First-principles data

Task: estimate the DD-RSH-CAM result for K5H4F in No. 71.
Answer: calculated largest eigenvalue gap in the neighborhood of the Fermi level 6.804 eV and calculated electronic gap between occupied and empty levels 6.804 eV